Simulation summary

We ran DFT-PBEsol on Ag₂ZnGa₂ (space group P3̄m1) and found that its N(E) within ~0.2 eV of E_F is 0.205 states/eV per atom, its Drude plasma energy ħω_p averaged over directions is 6.401 eV, its unscreened plasma energy in the basal plane is 6.388 eV, its intraband plasma energy for polarisation parallel to the c axis is 6.424 eV, its ρ × λ (directional average) is 13.45 10⁻¹⁶ Ω m² and its ρλ figure of merit for basal-plane transport is 13.60 10⁻¹⁶ Ω m². We ran AM05 on InZn₂Sn (space group Fm3̄m) and found that its N(E) within ~0.2 eV of E_F is 0.439 states/eV per atom.